Cu-Co-Pt compound CuCo3Pt2 [P2/m] / AM05 (remark: doubtful: it includes the strain energy of another functional's geometry) / heat of formation: 0.01 eV atom⁻¹
VWB2 [Amm2], at 10 GPa / DFT-r2SCAN / lowest q = 0 optical phonon frequency ν_opt (minus sign if imaginary): 240.9 cm⁻¹
SrAgO2 (strontium silver oxide) [Cmmm] / SG4 / average volume per atom: 15.0 Å^3/atom
Zn3PCl3 [Pm] / r2SCAN+SOC / average volume per atom: 24.1 Å^3/atom
sinoite (disilicon dinitride oxide), [001]–[100] shear strain: +3.38% / PET-OMat-S (machine-learned potential) / strain energy per atom: 2.513 meV/atom / shearing stress (τ): 1.972 GPa
LaYSc2Au4In4 [C2/m] / r2SCAN+SOC (remark: doubtful: it includes the strain energy of another functional's geometry) / heat of formation: -0.77 eV atom⁻¹
Fe3PdP [Pm-3m] / PET-OMat-S (machine-learned potential) / elastic constant C11: 239.4 GPa / elastic constant C12: 34.80 GPa / elastic constant C44: -18.80 GPa
chalcopyrite zinc tin arsenide / vdW-DF2 (remark: without LO-TO splitting) / ω_max(Γ): 199 cm⁻¹